Computed values

Calculations on DyHg2 (P6/mmm, no. 191) with r2SCAN yield a local magnetic moment on Dy excluding 4f moments of 0.12 Bohr magnetons.

Calculations on body-centered cubic Nd with r2SCAN yield a local magnetic moment on Nd excluding 4f moments of 0.31 Bohr magnetons.

With r2SCAN+U, we obtain for Pr5Fe2O12 (C2/m, no. 12) a local magnetic moment on Fe excluding 4f moments of 3.12 Bohr magnetons.

With r2SCAN, we obtain for ErNi4Au (F-43m) a local magnetic moment on Er excluding 4f moments of -0.06 Bohr magnetons and a local magnetic moment on Ni excluding 4f moments of 0.40 Bohr magnetons.